{"compound": "HfO₂(-111) (monoclinic, clean surface)", "system": "C atom (bonded to 2 H, C and S) of intact adsorbed EtSH, coverage 0.76 per nm²", "method": "HSE06 ΔSCF on r2SCAN+rVV10 geometries", "remark": "not checked against measurements; at best metastable, as a reacted form is lower", "core-level C 1s binding-energy shift (relative to C bonded to 2 H, C and S in gaseous EtSH) [eV]": -0.56}
{"compound": "clean (110) surface of molybdenum", "system": "C atom (bonded to 3 H and C) of intact adsorbed Si(nPr)Cl3, coverage 0.89 per nm²", "method": "RPBE ΔSCF on r2SCAN+rVV10 geometries", "remark": "not checked against measurements; at best metastable, as a reacted form is lower", "core-level C 1s binding-energy shift (relative to C bonded to 3 H and C in gaseous Si(nPr)Cl3, after adding the adsorbate-free surface's work function) [eV]": -1.41}
{"compound": "amorphous SiO2 with 4.1 OH per nm²", "system": "C atom (bonded to 3 H and In; C-In 2.18 Å; one of 2 alike) of intact adsorbed InMe3, coverage 0.69 per nm²", "method": "HSE06 ΔSCF on r2SCAN+rVV10 geometries", "remark": "not checked against measurements; one small patch, and a learned potential made the glass; the surface is metastable, as it has a lower form", "E_B(C 1s) − E_B(C 1s, C bonded to 3 H and In in gas-phase InMe3) [eV]": -0.34}
{"compound": "bare TiN (100) substrate", "system": "C atom (bonded to 3 H and N; one of 6 alike) of intact adsorbed HfCp(NMe2)3, coverage 0.86 per nm²", "method": "RPBE ΔSCF on r2SCAN+rVV10 geometries", "remark": "not checked against measurements; the hole is probably overscreened in this small cell", "C 1s core-level shift relative to C bonded to 3 H and N in gas-phase HfCp(NMe2)3, with the work function of the adsorbate-free surface added [eV]": -1.97}
{"compound": "Ru(0001)-(2×2) with 0.25 ML of O in hcp sites", "system": "C atom (in C14H17Ru; bonded to H, 2 C and Ru, and to Ru of the surface) of the adsorbed product of the step Ru(EtCp)2 → C14H17Ru* + H* (Ru(EtCp)2 dissociates at a C-H bond of an ethyl's CH3), coverage 0.99 per nm²", "method": "PBEsol ΔSCF on r2SCAN+rVV10 geometries", "remark": "not checked against measurements; the product may have lower forms", "C 1s BE shift from Ru(EtCp)2 vapor (reference atom: C bonded to H, 2 C and Ru, with heavy neighbors at 1.43, 1.43 and 2.18 Å), with the work function of the surface before adsorption added [eV]": -0.05}
{"compound": "a-Al₂O₃ functionalized with OH at 7.2 groups/nm²", "system": "C atom (bonded to 3 H and C) of intact adsorbed SiMe3(OEt), coverage 0.90 per nm²", "method": "r2SCAN ΔSCF on r2SCAN+rVV10 geometries", "remark": "not checked against measurements; one small patch, and a learned potential made the glass; the surface is metastable, as it has a lower form", "core-level C 1s binding-energy shift (relative to C bonded to 3 H and C in gaseous SiMe3(OEt)) [eV]": -0.01, "initial-state part of the C 1s shift (relative to C bonded to 3 H and C in gaseous SiMe3(OEt)) [eV]": 0.96, "final-state (screening) part of the C 1s shift (relative to C bonded to 3 H and C in gaseous SiMe3(OEt)) [eV]": -0.97}
{"compound": "bare W(110)", "system": "C atom (in C6H18N3Ti; bonded to 3 H and N; one of 6 alike) of the adsorbed product of the step Ti(NMe2)4 → Ti(NMe2)3* + NMe2*, coverage 0.88 per nm²", "method": "PBEsol ΔSCF on r2SCAN+rVV10 geometries", "remark": "not checked against measurements; the product may have lower forms", "XPS chemical shift of C 1s relative to carbon bonded to 3 H and N in gaseous tetrakis(dimethylamido)titanium, corrected by adding the adsorbate-free substrate's work function [eV]": -0.72}
{"compound": "adsorbate-free β-Si₃N₄(0001)", "system": "C atom (bonded to H and 2 C, and to N of the surface) of intact adsorbed RuCp2, coverage 0.67 per nm²", "method": "PBEsol ΔSCF on r2SCAN+rVV10 geometries", "remark": "not checked against measurements; the surface is metastable, as it has a lower form; partly dissociated, with a bond stretched by over 18%", "core-level C 1s binding-energy shift (relative to C bonded to H, 2 C and Ru in gaseous RuCp2) [eV]": 1.34}
{"compound": "bare RuAl(110)", "system": "C atom (bonded to 2 H and C, and to 2 Ru of the surface; one of 2 alike) of intact adsorbed (2,4-dimethylpentadienyl)(ethylcyclopentadienyl)ruthenium, coverage 1.00 per nm²", "method": "PBEsol ΔSCF on r2SCAN+rVV10 geometries", "remark": "not checked against measurements; partly dissociated, with a bond stretched by over 18%", "core-level C 1s binding-energy shift (relative to C bonded to 2 H, C and Ru in gaseous Ru(EtCp)(dmpd), after adding the adsorbate-free surface's work function) [eV]": -0.05}
{"compound": "a-InGaZnO₄ functionalized with OH at 6.9 groups/nm²", "system": "C atom (bonded to 3 H and N; one of 8 alike) of intact adsorbed Ti(NMe2)4, coverage 0.86 per nm²", "method": "r2SCAN ΔSCF on r2SCAN+rVV10 geometries", "remark": "not checked against measurements; one small patch, and a learned potential made the glass; the surface is metastable, as it has a lower form", "C 1s core-electron binding energy shift ΔCEBE relative to C with 3 H and N as bonded neighbours in Ti(NMe2)4 vapour [eV]": -0.33, "initial-state part of the C 1s shift (relative to C bonded to 3 H and N in gaseous Ti(NMe2)4) [eV]": 0.51, "final-state (screening) part of the C 1s shift (relative to C bonded to 3 H and N in gaseous Ti(NMe2)4) [eV]": -0.84}
{"compound": "4H-silicon carbide", "system": "Nᵢ-Oᵢ associate, 4H polytype, charge -1, on the C site with 4 Si at 1.88 to 1.90 Å, atom: C with 1 N at 1.42 Å, 1 O at 1.44 Å and 2 Si at 1.83 Å, 1.4 Å from the defect", "method": "r2SCAN ΔSCF", "remark": "such values missed their lab check", "C 1s core-level shift relative to the same site in the perfect crystal [eV]": 1.74, "C 1s XPS chemical shift vs. the mean of all carbon sites in the defect-free crystal [eV]": 1.72, "initial-state component of the carbon 1s XPS chemical shift, referenced to the same crystallographic site in the defect-free host [eV]": 1.32, "final-state term of the C 1s CLS (referenced to the equivalent site in the defect-free bulk) [eV]": 0.42}
{"compound": "clean CoSi₂(111) surface with Si–Co–Si trilayer termination", "system": "C atom (bonded to H, N and C) of intact adsorbed pyrrole, coverage 0.91 per nm²", "method": "RPBE ΔSCF on r2SCAN+rVV10 geometries", "remark": "not checked against measurements", "core-level C 1s binding-energy shift (relative to C bonded to H, N and C in gaseous pyrrole, after adding the adsorbate-free surface's work function) [eV]": -0.59}
{"compound": "bare, distorted (100) surface of cubic TaN", "system": "C atom (in C3H9Si; bonded to 3 H and Si; C-Si 1.92 Å) of reacted SiMe3Cl (split into C3H9Si (on Ta) and Cl (on Ta)), coverage 0.65 per nm²", "method": "PBEsol ΔSCF on r2SCAN+rVV10 geometries", "remark": "not checked against measurements; the thin slab distorts; the surface is metastable, as it has a lower form; the slab is probably too thin, so it may be 0.4 eV off; other products may be lower", "C 1s CLS (reference: C bonded to 3 H and Si in gaseous SiMe3Cl, adsorbate-free surface WF added) [eV]": -2.44}
{"compound": "clean (111) surface of copper", "system": "C atom (bonded to 3 H and C) of intact adsorbed Si(nPr)(OMe)3, coverage 0.67 per nm²", "method": "RPBE ΔSCF on r2SCAN+rVV10 geometries", "remark": "not checked against measurements; the hole is probably overscreened in this small cell", "core-level C 1s binding-energy shift (relative to C bonded to 3 H and C in gaseous Si(nPr)(OMe)3, after adding the adsorbate-free surface's work function) [eV]": -0.63}
{"compound": "pristine Si₀.₅Ge₀.₅(100) with buckled dimers in a p(2×2) arrangement", "system": "C atom (in C2H6N; bonded to 3 H and N; one of 2 alike) of reacted SiMe2(NMe2)2 (split into C4H12NSi (on Ge and Si) and C2H6N (on Si)), coverage 0.82 per nm²", "method": "r2SCAN ΔSCF on r2SCAN+rVV10 geometries", "remark": "not checked against measurements; one random arrangement of the alloy; other products may be lower", "C 1s core-level binding energy minus that of C bonded to 3 H and one N in SiMe2(NMe2)2(g) [eV]": -0.64, "initial-state term of the carbon 1s core-level shift (CLS), taking carbon bonded to 3 H and N in an isolated (CH₃)₂Si[N(CH₃)₂]₂ molecule as zero [eV]": 1.12, "core-hole screening component of the C 1s XPS chemical shift (relative to C with 3 H and one N as bonded neighbors in SiMe2(NMe2)2 vapor) [eV]": -1.76}
{"compound": "(2×1)-reconstructed Si(100) surface with each dimer atom capped by one H", "system": "C atom (in C5H6F3O2; bonded to 2 C and O) of reacted trifluoroacetylacetone (enol) (turned into C5H6F3O2 (with H from the slab, on Si)), coverage 0.85 per nm²", "method": "HSE06 ΔSCF on r2SCAN+rVV10 geometries", "remark": "not checked against measurements; other products may be lower", "core-level C 1s binding-energy shift (relative to C bonded to O and 2 C in gaseous Htfac, 1.31, 1.38 and 1.48 Å from its heavy neighbours) [eV]": -2.56}